Calculations on Al2B3GaN6 [Cm] (uniaxial [010] strain of +1.5%) with vdW-DF-C09 (remark: doubtful) yield a hole mass (harmonic mean over directions) of 0.794 m_e.
With DFT-r2SCAN, we obtain for HgZnS2 [P3m1] (+1% biaxial strain in the (11-20) plane) an energy relative to the unstrained cell of 1.566 meV/atom and a mean in-plane stress, positive in tension of 1.122 GPa.
Calculations on CoNiSi2 [Pmm2] (+3% shear strain between [001] and [010]) with DFT (LDA) yield a magnetic moment of 0.00 μB per atom.
With optB88-vdW, we obtain for fct FePt (remark: without LO-TO splitting) a highest zone-center phonon of 226 cm⁻¹.
Calculations on InNbC2 [P63mc] with DFT-PBEsol yield a volume of 15.1 Å³ per atom.
Calculations on PdSb [F-43m] with DFT-r2SCAN yield a formation energy of -0.04 eV per atom.
With AM05, we obtain for RhSn [P6_3/mmc] a density of states at the Fermi level of 0.346 states/eV per atom and a mean Fermi velocity of 8.261 10⁵ m/s.
With DFT-PBEsol, we obtain for D023 Al3Hf a density of states within about 0.2 eV of the Fermi level of 0.288 states/eV per atom.